Simulation summary

Formula  Space group  System  Method  Remark  Specific surface energy [J/m²]
(11-20)-oriented rhombohedral GaBiO3 surface  No. 148  5.2 Å thick layer  HSE06  -  0.34
(110)-oriented tetragonal Ga2In3Te5 surface  No. 139  9.1 Å thick layer  LDA  doubtful: it includes the strain energy of another functional's geometry  0.38
(100)-oriented tetragonal AuCuCs2Cl6 surface  No. 139  14.2 Å thick layer  optB88-vdW  doubtful: it includes the strain energy of another functional's geometry  0.26
Hf2Ni4ZnAl  P-3m1  (11-20) surface, 10.1 Å film  GAM  doubtful: it includes the strain energy of another functional's geometry  2.09
(100)-oriented tetragonal PtIr surface  No. 129  8.2 Å thick layer  HSE06  doubtful: it includes the strain energy of another functional's geometry  2.74
(010)-oriented monoclinic Au3InSbBi surface  No. 11  4.1 Å thick layer  GAM  doubtful: it includes the strain energy of another functional's geometry  0.10
(010)-oriented orthorhombic HfSr2Te4 surface  No. 55  13.1 Å thick layer  r²SCAN  -  0.50
(11-20)-oriented rhombohedral Lu2Te3 surface  No. 148  11.0 Å thick layer  r²SCAN  -  0.59
Sc2MoGa5  I4mm  (100) surface, 6.1 Å film  HSE06  doubtful: it includes the strain energy of another functional's geometry  1.36
(11-20)-oriented rhombohedral HgMgI2 surface  No. 166  8.2 Å thick layer  AM05  doubtful: it includes the strain energy of another functional's geometry  0.12
Zr3Pd5  P4/mmm  (110) surface, 4.9 Å film  HSE06  doubtful: it includes the strain energy of another functional's geometry  1.52
Ti3WCo2  P4/mmm  (101) surface, 11.5 Å film  EAM (force field)  -  1.98